Computed values

Crystal & Theory & Remark & Thermochemical threshold E$_{th}$(0 K) [eV] \\
\hline
ionizing collision of an electron with a free HfCl molecule yielding Hf + Cl⁺ + 2e & B2GP-PLYP-D3(BJ)//ωB97X-D3(BJ) & not checked against measurements; spin-contaminated; an atom's spin-orbit lowering may be too small & 17.97 \\
the gas-phase dissociative electron attachment e⁻ + GaMe2(nPr) → GaMe(nPr) + CH3⁻ & r2SCAN-D4//ωB97X-D3(BJ) & not checked against measurements & 3.11 \\
the gas-phase dissociative ionization e⁻ + Mo(OAc)3 → Mo(OAc)2 + OAc⁺ (rearranged) + 2 e⁻ & PBE0-D3(BJ)//ωB97X-D3(BJ) & not checked against measurements & 11.84 \\
the gas-phase ion-pair formation e⁻ + SiHCl2Br → SiCl2Br⁺ + H⁻ + e⁻ & r2SCAN-D4//ωB97X-D3(BJ) & not checked against measurements & 10.82 \\
gas-phase dipolar dissociation e⁻ + InBr$_3$(C$_2$H$_4$) → InBr$_3$⁻ + C$_2$H$_4$⁺ + e⁻ & ωB97M-V//ωB97X-D3(BJ) & not checked against measurements & 8.33 \\
dissociative (e,2e) reaction of gas-phase GeBrI$_2$ leading to neutral GeBrI and the I⁺ ion & r2SCAN-D4//ωB97X-D3(BJ) & not checked against measurements & 11.55 \\
gas-phase negative-ion formation process SbF + e⁻ → F⁻ + Sb & ωB97M-V//ωB97X-D3(BJ) & not checked against measurements & 0.83 \\
dissociative electron attachment to gas-phase MgI(NH$_2$) forming NH$_2$⁻ and MgI & CCSD(T)//ωB97X-D3(BJ) & not checked against measurements & 2.84 \\
the gas-phase dissociative ionization e⁻ + MgEt(OH) → MgEt⁺ + OH + 2 e⁻ & PBE0-D3(BJ)//ωB97X-D3(BJ) & not checked against measurements & 10.95 \\
dissociative electron capture by gaseous RuCl2Br to give RuCl2 + Br⁻ & B2GP-PLYP-D3(BJ)//ωB97X-D3(BJ) & not checked against measurements & -1.23 \\
the gas-phase ion-pair formation e⁻ + HfCpH2 → HfCpH⁺ + H⁻ + e⁻ & CCSD(T)//ωB97X-D3(BJ) & not checked against measurements & 8.64 \\
gas-phase dissociative electron attachment e⁻ + Hf(MeCp)2(OMe) → Hf(MeCp)2⁻ + OCH3 & r2SCAN-D4//ωB97X-D3(BJ) & not checked against measurements & 4.56 \\
gas-phase dissociative electron attachment e⁻ + FeCpH → FeCp⁻ + H & CCSD(T)//ωB97X-D3(BJ) & not checked against measurements & 2.36 \\
gas-phase dissociative electron attachment e⁻ + Al(NEt2)3 → Al(NEt2)2 + NEt2⁻ & ωB97M-V//ωB97X-D3(BJ) & not checked against measurements & 3.43 \\
gas-phase DEA reaction NiF(OH) + e⁻ → Ni(OH) + F⁻ & CCSD(T)//ωB97X-D3(BJ) & not checked against measurements; spin-contaminated & 1.91 \\
gas-phase dissociative electron attachment e⁻ + Si(NMe2)2(OEt) → Si(NMe2)(OEt) + NMe2⁻ & ωB97M-V//ωB97X-D3(BJ) & not checked against measurements & 1.26 \\